First-principles data

According to DFT-r2SCAN, the (11-20) surface of LiRhPd3Zn3 (R-3m) has a surface energy of 1.54 J/m2.

According to DFT-r2SCAN, the (0 0 1) facet of Sr2SmNbO6 (No. 14) has a surface energy of 1.09 J/m2.

According to r2SCAN+U+rVV10, the (0001) facet of CuNiF6 (No. 148) has a surface energy of 1.13 J/m2.

At the DFT-r2SCAN level, the (2 1 1) facet of Al2SnO4 (No. 40) shows a surface energy of 1.19 J/m2.

According to r2SCAN+rVV10, the (10-12) facet of Mg4Zn2As2Te3 (No. 194) has a surface energy of 0.73 J/m2.

At the r2SCAN+U+rVV10 level, the (100) surface of FeReO5 (Cc) (remark: perhaps lowered by a distortion) shows a surface energy of 0.43 J/m2.

According to r2SCAN+rVV10, the (1 0 3) facet of Zn4As2Se (No. 122) has a surface energy of 0.58 J/m2.

According to DFT-r2SCAN, the (1 0 2) facet of NaCaSbO4 (No. 14) has a surface energy of 0.91 J/m2.

According to DFT-r2SCAN, the (2 1 1) facet of Pt3Sb (No. 221) (remark: perhaps lowered by a distortion) has a surface energy of 0.47 J/m2.

According to r2SCAN+rVV10, the (0 1 0) facet of InGa3Se5 (No. 24) has a surface energy of 0.33 J/m2.

According to DFT-r2SCAN, the (0 0 1) facet of Mg11InSe8S4 (No. 1) has a surface energy of 0.53 J/m2.

According to r2SCAN+rVV10, the (1-10) surface of Sb2SeBr4 (P1) has a surface energy of 0.23 J/m2.

At the DFT-r2SCAN level, the (1 1 0) facet of Ra2InPaO6 (No. 123) shows a surface energy of 1.14 J/m2.

At the DFT-r2SCAN level, the (112) surface of ZrZnAlGe (I-4m2) shows a surface energy of 1.34 J/m2.

At the DFT-r2SCAN level, the (111) surface of Ti2Os4SnSi (P4/mmm) shows a surface energy of 2.59 J/m2.

According to DFT-r2SCAN, the (11-23) facet of Y2Ru3Ir (No. 166) has a surface energy of 2.07 J/m2.